First-principles data

| Crystal | Symmetry | Case | Functional | Remark | Result |
|---|---|---|---|---|---|
| clean (001) face of ZrO2 in the monoclinic phase | - | etch step *ZrF3 + HF(g) → *ZrF3-F + H (on 1 F) (HF splitting its H-F bond; once the site has reacted with 3 HF), simulation cell of 1.07 nm² | rev-vdW-DF2//r2SCAN+rVV10 | not checked against measurements; other bonds change too; the product isn't quite the equation's; the surface is metastable, as it has a lower form | reaction energy from separated reactants to product -0.32 eV |
| TiSi | Pnma, orthorhombic | vacancy-assisted rhodium migration, replacing titanium, paired with a titanium vacancy, with b < c < a | RPBE on r2SCAN geometries | the same calculation in r2SCAN missed its lab check | activation energy of diffusion at a fixed vacancy concentration 2.62 eV |